Calculated properties

| Crystal | Space group | Functional | Result |
|---|---|---|---|
| lanthanum platinum aluminum germanide La2Pt4Al3Ge | P-4m2, No. 115 | r²SCAN | resistivity × MFP, worst axis 37.2 ×10⁻¹⁶ Ω m² |
| lanthanum palladium aluminum nitride LaPdAlN | P4/nmm, No. 129 | r²SCAN | resistivity × MFP, worst axis 17.1 ×10⁻¹⁶ Ω m² |
| strontium palladium antimonide Sr2Pd3Sb | R-3m, No. 166 | r²SCAN | resistivity × MFP, worst axis 24.3 ×10⁻¹⁶ Ω m² |
| Au8Ga intermetallic | I4/mmm, No. 139 | r²SCAN | resistivity × MFP, worst axis 11.3 ×10⁻¹⁶ Ω m² |
| Sr5Pt2Ag2 intermetallic | Cmce, No. 64 | r²SCAN | resistivity × MFP, worst axis 45.8 ×10⁻¹⁶ Ω m² |
| CaSnRuO6 | P-31c | r²SCAN | resistivity × MFP, worst axis 47.6 ×10⁻¹⁶ Ω m²; degree of spin polarization of the current 100 % |
| LaYPdGa intermetallic | Amm2, No. 38 | r²SCAN | resistivity × MFP, worst axis 32.6 ×10⁻¹⁶ Ω m² |
| barium palladium arsenide Ba2Pd3As2 | P2_1/c, No. 14 | r²SCAN+rVV10 | resistivity × MFP, worst axis 212 ×10⁻¹⁶ Ω m² |
| CoGa4Al intermetallic | I4/mcm, No. 140 | r²SCAN | resistivity × MFP, worst axis 25.2 ×10⁻¹⁶ Ω m² |
| Zr2VPd intermetallic | P4/mmm, No. 123 | r²SCAN | resistivity × MFP, worst axis 22.9 ×10⁻¹⁶ Ω m² |
| GeAs (germanium arsenide) | R3m, No. 160 | r²SCAN+rVV10 | resistivity × MFP, worst axis 932 ×10⁻¹⁶ Ω m² |
| strontium palladium antimonide Sr2Pd4Sb3 | Cmce, No. 64 | r²SCAN | resistivity × MFP, worst axis 30.4 ×10⁻¹⁶ Ω m² |